Calculated properties

2H-MoS2 (P63/mmc), Au on Mo's site, with the pure elements as reservoirs by hybrid DFT (HSE06) (remark: a hybrid suits this metal reservoir poorly; not checked against measurements) => most stable charge with Fermi level in mid gap 0.00 e
Pb on N's site in free-standing monolayer h-BN by rev-vdW-DF2 => most stable charge with Fermi level in mid gap 0.00 e
interstitial Fe inside the layer in free-standing monolayer InSe by hybrid DFT (HSE06) (remark: its charges may be different centres) => most stable charge with Fermi level in mid gap 1 e, highest stable charge 1 e, lowest stable charge 0.00 e
single Pt adatom on a freestanding 1T-HfSe$_{2}$ monolayer by hybrid DFT (HSE06) => most stable charge with Fermi level in mid gap 0.00 e, only stable charge 0.00 e
single W adatom on 4% biaxially tensile-strained freestanding monolayer 2H-WSe$_{2}$ by rev-vdW-DF2 => most stable charge with Fermi level in mid gap 0.00 e
As on Se's site in free-standing monolayer PdSe2 (pentagonal) by rev-vdW-DF2 => most stable charge with Fermi level in mid gap 0.00 e
Cl-substitutional P in freestanding ML BiOCl by dielectric-dependent range-separated hybrid r²SCAN (remark: a further charge may be stable) => most stable charge with Fermi level in mid gap 2 e, highest stable charge 2 e, lowest stable charge -2 e
substitutional Cl on one Se site with an adjacent Se vacancy on the opposite side of free-standing monolayer 2H-MoSe$_{2}$ by rev-vdW-DF2 => most stable charge with Fermi level in mid gap 0.00 e
an adatom of vanadium on free-standing monolayer 2H-WS2 by rev-vdW-DF2 => most stable charge with Fermi level in mid gap 0.00 e
zinc-blende Ge$_{0.5}$Si$_{0.5}$ (F-43m), K replacing Ge (KGe), with the pure elements as reservoirs by r²SCAN with HSE06 band edges (remark: not converged with the cell's size; not checked against measurements) => most stable charge with Fermi level in mid gap 0.00 e
Ni-adatom defect on free-standing monolayer PdS$_{2}$ in the pentagonal phase by rev-vdW-DF2 => most stable charge with Fermi level in mid gap 0.00 e